Simulation summary

Compound  Case  Method  Remark  Zn 2p3/2 binding energy shift relative to the substrate peak [eV]  Initial-state Zn 2p3/2 chemical shift referenced to the substrate signal [eV]
hydroxyl-covered wurtzite-type ZnO(0001) bearing 5.6 bridge-bonded OH groups per square nanometer  surface Zn atom (bonded to 3 O, and to N of the adsorbate; 1.4 Å below the adsorbate-free surface's top heavy atom) beside intact adsorbed pyridine, adsorbed at a surface density of 0.92 × 10¹⁴ per cm²  r2SCAN ΔSCF on r2SCAN+rVV10 geometries  the slab has an unscreened polarization field; the slab's own field lowers the top's lines by roughly 0.2 eV against the substrate's; a bond of the surface opens  0.32  0.33